vdW-DF2 predicts that a neutral H interstitial in ScCoSn4 [Fmmm] (24-atom cell, from the pure elements) (remark: doubtful: it includes the strain energy of another functional's geometry) has an energy of formation of 0.41 eV.
r2SCAN gives a neutral vacant O site (Va(O)) (site 3 of 5) in PbBAsO5 [P31] (pure-element reservoirs, 24-atom supercell) an energy of formation of 1.72 eV.
r2SCAN+rVV10 gives a neutral vacant Se site (Va(Se)) (site 1 of 3) in ordered GeS0.25Se0.75 [P21/m] (pure-element reservoirs, 32-atom supercell) an energy of formation of 2.51 eV.
r2SCAN gives a neutral vacant Sn site (Va(Sn)) (next to 4 Si) in ordered Si0.5Ge0.25Sn0.25 [P3m1] (pure-element reservoirs, 36-atom supercell) (remark: doubtful) an energy of formation of 3.00 eV.